WC run on Pb6S5Te (P2/m), Te-site Sb (Sb(Te)), 1 of 4 replaced (remark: doubtful: it includes the strain energy of another functional's geometry) finished: substitution energy = 1.21 eV
HSE06 hybrid DFT run on vysotskite (PdS) (P4_2/m), S-site N (N(S)), 1 of 16 replaced (remark: doubtful: it includes the strain energy of another functional's geometry) finished: substitution energy = 4.32 eV
DFT (PBEsol) run on B2 GaCo, Ga-site W (W(Ga)), 1 of 16 replaced finished: substitution energy = 1.02 eV
optB88-vdW run on A15 AuTa3, Ta-site Hf (Hf(Ta)), 1 of 24 replaced (remark: doubtful: it includes the strain energy of another functional's geometry) finished: substitution energy = -0.42 eV
DFT (PBEsol) run on face-centered cubic Co, substitutional Sb (Sb(Co)), 1 of 27 replaced finished: substitution energy = 0.37 eV
DFT (PBEsol) run on LaCuO3 (R-3c), Nb substituting for Cu, 1 in 8 (remark: doubtful: two programs disagree under PBEsol) finished: substitution energy = -7.35 eV
DFT (PBEsol) run on BaHgSnS4 (Ama2), Cs substituting for Ba, 1 in 4 finished: substitution energy = 3.60 eV
r2SCAN meta-GGA run on NbAu3Te4 (P-43m), Te-site As (As(Te)), 1 of 16 replaced (remark: doubtful) finished: substitution energy = 0.67 eV